[r²SCAN+rVV10] CaZnSi (space group No. 194): total magnetic moment per atom = 0.00 Bohr magnetons per atom
[HSE] Sc2SeS2 (space group Fddd): computed E_gap = 1.60 eV
[r²SCAN] CuCd2GaS4 (space group No. 31): formation energy from the elements = -0.74 eV/atom
[r²SCAN] ScAg4 (space group I4/m): bulk modulus K = 103 GPa
[r²SCAN] LaCuSi (space group No. 194): D_calc = 5.94 g/cm^3, formation energy with respect to competing phases = -42 meV per atom, cohesive energy per atom = 4.84 eV/atom, electronic density of states at the Fermi level N(EF) = 0.28 per eV per atom
[r²SCAN+rVV10] PbAc2I2 (space group No. 166): bulk modulus K = 20 GPa
[HSE] Rb2Cd2O3 (space group No. 14): computed E_gap = 1.95 eV
[r²SCAN] CuZnGaTe3(112) surface (space group No. 8): surface energy σ = 0.35 J m-2
[r²SCAN] ScRhO3 (space group No. 14): shear modulus G = 79 GPa, elastic modulus (E) = 211 GPa
[r²SCAN] Zr3PbC (space group No. 62): bulk modulus K = 139 GPa
[r²SCAN] PdGe2 (space group No. 140): average volume per atom = 16.8 Å³ per atom
[HSE] Li2MgZrO4 (space group No. 44): computed minimum direct band gap = 4.95 eV, computed Eg^SOC = 4.72 eV
[r²SCAN+rVV10] CsPbIBr2 (space group P4/mbm): D_calc = 5.01 g/cm^3, formation energy with respect to competing phases = 21 meV per atom, cohesive energy per atom = 3.03 eV/atom
[r²SCAN] Ag8IrV7F48 (space group No. 2): D_calc = 4.31 g/cm^3, formation energy with respect to competing phases = 0 meV per atom, cohesive energy per atom = 4.08 eV/atom
[RPBE] L12 TaIr3 (space group Pm-3m), (111) surface (remark: on (111), next to Ir and Ta): RPBE energy of CH4 fragments coadsorbed on neighboring sites = 0.16 eV
[r²SCAN+rVV10] Ga2BiSb (space group I-42d): shear modulus G = 30 GPa, elastic modulus (E) = 75 GPa
[r²SCAN] Ba3Ca2Si2N6(11-1) surface (space group No. 15): VBM depth below vacuum = 1.94 eV
[r²SCAN] Cu3GaO6 (space group C2/m): formation energy from the elements = -0.81 eV/atom
[r²SCAN0] Sr8Zr7VO24 (space group P-1): formation energy from the elements = -3.57 eV/atom
[r²SCAN] Pb2Ti3O8 (space group No. 12): total magnetic moment per atom = 0.00 Bohr magnetons per atom
[r²SCAN] CeZr3O8 (space group No. 121): average volume per atom = 11.9 Å³ per atom
[r²SCAN+rVV10] AuSi(201) surface (space group No. 62) (remark: perhaps lowered by a distortion): surface energy σ = 0.92 J m-2
[DD-r²SCANH with spin-orbit coupling] Rb2Cu2ZrS4 (space group No. 132): difference between the lowest direct and fundamental band gaps (E_dir − Eg) in DD-r2SCANH = 0.21 eV
[HSE] CsBiMgSe3 (space group No. 63): computed minimum direct band gap = 1.67 eV, computed Eg^SOC = 1.05 eV
[r²SCAN] PrHgTl(11-20) surface (space group No. 194) (remark: on (11−20), C next to Pr, H to Hg and Pr): energy barrier for CH4 dissociation from the molecularly adsorbed state (r²SCAN) = 1.70 eV, r2SCAN E_act for surface dissociation of CH4 (gas-phase initial state) = 1.512 eV, r²SCAN transition state energy for dissociative chemisorption of CH4 = 1.51 eV
[the study of adsorption in HSE06 (starting from r²SCAN's structures)] Hf4BN2(31-1) surface (space group No. 12): HSE06-calculated hydrogen adsorption energy ΔE_H = -0.837 eV
[r²SCAN] ZrMoN (space group No. 129), dilute Os impurity: enthalpy of solution of Os = -0.36 eV, enthalpy of solution of Os at saturation = -0.29 eV, change in supercell volume due to one Os atom = -3.0 Å³
[r²SCAN] Hf2TiN3 (space group P-3m1): total magnetic moment per atom = 0.00 Bohr magnetons per atom
[r²SCAN+U] A-site-ordered perovskite NdCu3Fe4O12: formation energy from the elements = -1.62 eV/atom
[GGA-PBEsol] Ti3C2N(103) surface (space group No. 71): surface energy σ = 1.69 J m-2
[r²SCAN] V2CP MAX phase(10-11) surface (space group No. 194): surface energy σ = 2.10 J m-2
[r²SCAN] BaPd3Ag2(21-31) surface (space group No. 191): surface energy σ = 1.10 J m-2